Calculated properties

Calculations on the aqueous-phase conversion of [V(H2O)6]³⁺ to [V(C2O4)(H2O)4]⁺ by uptake of C2O4²⁻ and loss of 2 H2O (ligand, in any protonation state: oxalate) with PBE0-D3(BJ)/SMD//B3LYP-D4 with 12 explicit outer waters (remark: the same calculation in ωB97M-V/SMD missed its lab check; the method's mean absolute error on like measurements is 3.3 log units) yield a common logarithm of the equilibrium binding constant at 25 °C of 9.7.
With ωB97M-V/C-PCM//B3LYP-D4 with no outer waters, we obtain for Co(H2PO4)2(H2O)4(aq) + H2PO4⁻ = Co(H2PO4)3(H2O)3⁻ + H2O (ligand, in any protonation state: phosphate) (remark: the same calculation in ωB97M-V/SMD missed its lab check) a common logarithm of the equilibrium binding constant at 25 °C of 5.6.